According to r2SCAN+rVV10, CF₄ bound to hydroxylated monoclinic HfO₂(001), areal density of bridging OH 7.6/nm² (molecularly adsorbed at 0.95 per nm²) (remark: not checked against measurements) has an adsorption energy, negative when adsorption is favourable of -0.32 eV.